Calculations on W<sub>2</sub>Nb<sub>2</sub>Se<sub>3</sub>Te<sub>5</sub> in P3m1 with BLYP (remark: doubtful: it includes the strain energy of another functional's geometry) yield a formation energy of -0.31 eV/atom.

With PW91, we obtain for MnFeGe<sub>4</sub> in I422 (+2% isotropic strain within the (100) plane) a theoretical band-gap energy of 0.00 eV.

Calculations on ordered WS0.5Se0.5Te in P3m1 (-1.5% (0001) biaxial strain) with GLLB-SC yield a theoretical band-gap energy of 0.86 eV.

Calculations on Ni<sub>2</sub>InSb in Immm (at 8 GPa) with DFT (PBE) yield a volume of 15.4 Å³/atom.

Calculations on K<sub>4</sub>AgAuSbAs in Cm (+1.5% isotropic strain within the (001) plane) with DFT (PBEsol) yield a theoretical E<sub>g</sub> (direct) of 1.191 eV.

With DFT (PBEsol), we obtain for a free-standing 2D crystal of Al<sub>2</sub>SeS (+6% equibiaxial in-plane strain) an EA of 4.19 eV.

With vdW-DF-cx, we obtain for NbWSe<sub>2</sub>Te<sub>2</sub> in P3m1 a near-Fermi-level density of states (DOS, window half-width ≈ 0.2 eV) of 0.579 states/eV per atom.

With r2SCAN meta-GGA, we obtain for a free-standing 2D crystal of WMoS<sub>3</sub>Se (-1.6% in-plane uniaxial strain perpendicular to the shortest lattice vector) a conduction-band effective mass of 0.42 m₀.